Simulation summary

According to r²SCAN+rVV10, Rb<sub>2</sub>TcBrCl<sub>5</sub> (space group I4mm) has a largest spin moment within a sphere of 2.07 μB.